Task: estimate the r2SCAN molecular dynamics result for the recoil ejection of Cu from the surface of pristine copper (100) surface (θ = 50° from the outward normal, φ random over open azimuths, highest atom Cu with 8 Cu-Cu surface bonds, ER = 8.799 eV, 1.01 nm² cell, T = 0 K, one trajectory) (remark: may be off, as the trajectory didn't conserve energy well).
Answer: ΔE_pot(t = 128.06 fs) 4.37 eV and ΔE_pot(t = 164.03 fs) 4.78 eV

Q: What does r2SCAN molecular dynamics give for the recoil ejection of HfS from the surface of monoclinic HfO2(-111), initially bare, with O replaced by S at 6.9 per nm² (HfS with its shared ligands kicked outward normal to the surface, its Hf bonded to 4 surface S atoms and its S atoms making 1 bonds to surface Hf, Hf 1.21 Å under the uppermost atom, 1.31 nm², 0 K, one run at 16.34 eV recoil)?
A: The ΔE_pot(t = 120.43 fs) is 10.00 eV, the ΔE_pot(t = 147.43 fs) is 11.67 eV, the ΔE_pot(t = 183.43 fs) is 11.58 eV, the ΔE_pot(t = 234.12 fs) is 11.84 eV, the ΔE_pot(t = 297.11 fs) is 12.67 eV and the ΔE_pot(t = 360.11 fs) is 12.46 eV.

Q: What does r2SCAN molecular dynamics give for the recoil ejection of WO from the surface of p(2×1)-O/W(110) with O at 0.5 ML in 3-fold hollow sites (WO with its shared ligands kicked outward normal to the surface, its W bonded to 10 surface W atoms and its O atoms making 2 bonds to surface W, W 1.20 Å under the uppermost atom, 1.13 nm², 0 K, one run at 10.74 eV recoil)?
A: The ΔE_pot(t = 16.56 fs) is 1.47 eV, the ΔE_pot(t = 34.41 fs) is 3.35 eV, the ΔE_pot(t = 58.41 fs) is 5.06 eV, the ΔE_pot(t = 82.41 fs) is 6.56 eV, the ΔE_pot(t = 112.41 fs) is 7.76 eV and the ΔE_pot(t = 151.41 fs) is 8.85 eV.

Q: What does r2SCAN molecular dynamics give for the recoil ejection of AsH from the surface of OH,H-passivated GaAs(110) (1 OH per outermost Ga, 1 H per outermost As) (single 8.669 eV recoil event, entire AsH fragment knocked perpendicularly away from the surface, initially held by 3 As–Ga bonds with its As atom 2.08 Å lower than the highest atom, lateral cell area 1.35 nm², 0 K)?
A: The ΔE_pot(t = 11.8 fs) is 0.77 eV, the ΔE_pot(t = 23.8 fs) is 2.21 eV, the ΔE_pot(t = 35.8 fs) is 3.50 eV, the ΔE_pot(t = 51.66 fs) is 3.85 eV, the ΔE_pot(t = 69.79 fs) is 4.98 eV and the ΔE_pot(t = 93.94 fs) is 6.07 eV.